* amorphous In-Ga-Zn oxide (In:Ga:Zn = 4:1:1), metal atom (of those within 4 Å) whose 1s level changes most at interstitial H (charge +1): LAK ΔSCF on r2SCAN geometries (remark: not checked against measurements; a learned potential made the glass; without the cell's charged background, about 0.2 eV higher per unit of positive charge; some sites include a lasting rearrangement of the glass) core-level Zn 2p binding-energy shift (relative to its element's mean in the defect-free film, mean over 4 sites where that is Zn) -0.04 eV, core-level Zn 2p binding-energy shift (relative to its element's mean in the defect-free film, lowest of 4 sites where that is Zn) -0.55 eV, core-level Zn 2p binding-energy shift (relative to its element's mean in the defect-free film, highest of 4 sites where that is Zn) 0.41 eV
* amorphous InGaZnO4 (a-InGaZnO4), Zn atom (with a share of the trapped electrons; neighbours O at 1.95 and 1.97 Å; H at 1.61 Å; nearest metal In at 2.63 Å; 1.61 Å from the defect) at an O vacancy holding one H (charge -1; as H on metal; the missing O was bonded to 2 In and 2 Zn; nearest metals Zn at 1.8 Å, Zn at 2.0 Å, In at 2.1 Å, In at 2.6 Å and Zn at 3.8 Å): HSE06 ΔSCF on r2SCAN geometries (remark: not checked against measurements; a learned potential made the glass; it may ionize in a larger cell; metals trap two of the electrons, and in HSE06 such forms are almost never as stable as charge +1; without the cell's charged background, about 0.2 eV higher per unit of positive charge) core-level Zn 2p binding-energy shift (relative to its element's mean in the defect-free film) -0.05 eV
* amorphous phase of In-Ga-Zn-O with 10:1:1 cation stoichiometry, Zn atom (neighbours O at 1.89, 1.95, 1.96 and 1.96 Å; nearest metal In at 2.91 Å), defect-free quenched configuration #6: LAK ΔSCF on r2SCAN geometries (remark: not checked against measurements; a learned potential made the glass) core-level Zn 2p binding-energy shift (relative to its element's mean in the defect-free film) -0.59 eV
* amorphous In-Zn-O with In:Zn = 1:3, Zn atom (with a share of the trapped electrons; neighbours O at 1.93, 2.00 and 2.20 Å; nearest metal In at 2.53 Å; 2.84 Å from the defect) at an O vacancy holding one H (charge -1; as H on metal; the missing O was bonded to 2 In and 2 Zn; nearest metals Zn at 2.1 Å, In at 2.2 Å, In at 2.3 Å, Zn at 2.8 Å and Zn at 3.0 Å): HSE06 ΔSCF on r2SCAN geometries (remark: not checked against measurements; a learned potential made the glass; it may ionize in a larger cell; metals trap two of the electrons, and in HSE06 such forms are almost never as stable as charge +1; without the cell's charged background, about 0.2 eV higher per unit of positive charge) core-level Zn 2p binding-energy shift (relative to its element's mean in the defect-free film) 0.20 eV
* amorphous Ga-Zn-O with Ga:Zn = 1:5, Zn atom (neighbours O at 1.96, 1.98 and 1.99 Å; H at 1.67 Å; nearest metal Zn at 2.96 Å; 1.67 Å from the defect) at interstitial H (charge -1; as H on metal; nearest metals Zn at 1.7 Å, Zn at 1.8 Å, Zn at 2.9 Å, Zn at 3.0 Å and Ga at 3.1 Å): LAK ΔSCF on r2SCAN geometries (remark: not checked against measurements; a learned potential made the glass; usually not the lowest form at this charge; without the cell's charged background, about 0.2 eV higher per unit of positive charge) core-level Zn 2p binding-energy shift (relative to its element's mean in the defect-free film) 0.33 eV
* amorphous phase of In-Ga-Zn-O with 2:1:3 cation stoichiometry, Zn atom (neighbours O at 1.92, 2.09 and 2.13 Å; H at 1.54 Å; nearest metal Zn at 3.04 Å; 1.54 Å from the defect) at an O vacancy with one H 3.6 Å away (charge -1; as H on metal; the missing O was bonded to 1 In, 2 Ga and 1 Zn; the metals nearest to the vacant site are Ga at 1.3 Å, In at 1.7 Å, Zn at 2.7 Å, Ga at 3.1 Å and Zn at 3.3 Å): LAK ΔSCF on r2SCAN geometries (remark: not checked against measurements; a learned potential made the glass; metals trap two of the electrons, and in HSE06 such forms are almost never as stable as charge +1; without the cell's charged background, about 0.2 eV higher per unit of positive charge) core-level Zn 2p binding-energy shift (relative to its element's mean in the defect-free film) -0.10 eV
* amorphous phase of In-Ga-Zn-O with 1:4:1 cation stoichiometry, random atom, free of defects: LAK ΔSCF on r2SCAN geometries (remark: not checked against measurements; a learned potential made the glass) core-level Zn 2p binding-energy shift (relative to its element's mean in the defect-free film, mean over the 9 sites where it's bonded to 4 O) 0.01 eV, core-level Zn 2p binding-energy shift (relative to its element's mean in the defect-free film, mean over the 7 sites where it's bonded to 5 O) -0.10 eV
* amorphous phase of In-Ga-Zn-O with 1:2:1 cation stoichiometry, nearest metal to an H on metal at an O vacancy holding one H (charge -1; with two electrons trapped on metals): LAK ΔSCF on r2SCAN geometries (remark: not checked against measurements; a learned potential made the glass; without the cell's charged background, about 0.2 eV higher per unit of positive charge; some sites may ionize in a larger cell; some sites include a lasting rearrangement of the glass; most sites are probably less stable than at charge +1) core-level Zn 2p binding-energy shift (relative to its element's mean in the defect-free film, mean over 9 sites where that is Zn) 0.10 eV, core-level Zn 2p binding-energy shift (relative to its element's mean in the defect-free film, lowest of 9 sites where that is Zn) -0.45 eV, core-level Zn 2p binding-energy shift (relative to its element's mean in the defect-free film, highest of 9 sites where that is Zn) 0.34 eV, core-level Zn 2p binding-energy shift (relative to its element's mean in the defect-free film, mean over the 5 sites where it's bonded to 3 O and 1 H) 0.14 eV, core-level Zn 2p binding-energy shift (relative to its element's mean in the defect-free film, mean over the 4 sites where it's bonded to 4 O and 1 H) 0.03 eV